First-principles data

crystal  symmetry  case  method  remark  result
β-Lu2Si2O7  -  substitutional Ni impurity at the Si site, substituted fraction x = 1/6  DFT-PBEsol  -  total spin moment per cell 4 μB; highest spin moment of any atom 1.988 μB
NbTi3Cr2N6  P3m1, trigonal  substitutional Bi impurity at the Nb site, substituted fraction x = 1/4  DFT-HSE06  -  total spin moment per cell 17.08 μB; highest spin moment of any atom 2.600 μB
Ti4Pb3SrO12  Amm2, orthorhombic  substitutional Sb impurity at the Pb site (site 1 of 3), substituted fraction x = 1/6  AK13  -  total spin moment per cell 0.992 μB; highest spin moment of any atom 0.255 μB
Al3Sc2N5  Imm2, orthorhombic  substitutional C impurity at the N site (next to 4 Al), substituted fraction x = 1/25  DFT-PBEsol  -  total spin moment per cell 1 μB; highest spin moment of any atom 0.394 μB
Rb2TaSCl5  I4mm  neutral Cl vacancy (5-fold site), 36-atom cell  r2SCAN0  doubtful  total spin moment per cell 1 μB
SnSb2Te4  R-3m, rhombohedral  substitutional Mn impurity at the Sb site, substituted fraction x = 1/8  rVV10  doubtful: the moment doesn't fit the electron count, so bands are partly filled on this k-mesh  total spin moment per cell 4.61 μB; highest spin moment of any atom 4.202 μB
monoclinic InVO4  C2/m  Pb substituting for In (site 1 of 2), 1 in 4  DFT (LDA)  -  total spin moment per cell 1 μB; highest spin moment of any atom 0.424 μB
HfCaLi2F8  I-4, tetragonal  neutral interstitial Hf, 24 atoms/cell  r2SCAN+rVV10  -  total spin moment per cell 2 μB; highest spin moment of any atom 0.274 μB